When Ag2CaGeS4 (I222, No. 23) is calculated with r²SCAN, the volume is 21.9 Å³ per atom.

When InCu2Ag2 (R-3m, No. 166) is calculated with GGA-PBEsol, the volume is 16.0 Å³ per atom.

We ran r²SCAN on Ba2Ag (I4/mmm) and found that its volume is 43.7 Å³ per atom.

When ordered Ir3Sn0.75Ge0.25 (P-42m, No. 111) is calculated with GGA-PBEsol, the volume is 15.1 Å³ per atom.

We ran GGA-PBEsol on HfTiN (C2/m) and found that its volume is 13.6 Å³ per atom.

We ran GGA-PBEsol on Ta3ZrSi4C8 (P1, No. 1) and found that its volume is 11.9 Å³ per atom.

We ran LDA+SOC on ordered Cu5Hg2Al0.5Ga0.5 (Cmmm, No. 65) and found that its volume is 13.3 Å³ per atom.

When Al3Tl6AgMg2Ca3 (F222, No. 22) is calculated with GGA-PBEsol, the volume is 24.8 Å³ per atom.